First-principles data

crystal, theory, remark, result
RuF_ads → Ru_ads + F_ads on the (0001) surface of ruthenium, harmonic transition-state theory on r2SCAN+rVV10//rev-vdW-DF2, the same calculation in rev-vdW-DF2 missed its lab check on barriers, "log10 of the rate constant of the forward reaction in s⁻¹ at 200 °C 1.5; log10 of the rate constant of the forward reaction in s⁻¹ at 300 °C 3.4; log10 of the rate constant of the forward reaction in s⁻¹ at 400 °C 4.8; log10 k_b (s⁻¹ per site, unit coverages) at 300 °C 9.2"
bond scission in adsorbed C2H4 to give 2 CH2* on Mo(111), harmonic transition-state theory on rev-vdW-DF2, this method missed its lab check on barriers, "log10 of the rate constant of the forward reaction in s⁻¹ at 200 °C 3.7; log10 of the rate constant of the forward reaction in s⁻¹ at 300 °C 5.4; log10 of the rate constant of the forward reaction in s⁻¹ at 400 °C 6.5; log10 k_b (s⁻¹ per site, unit coverages) at 300 °C 5.5; log₁₀ of the surface reaction probability per collision from the gas phase at 300 °C 0.0"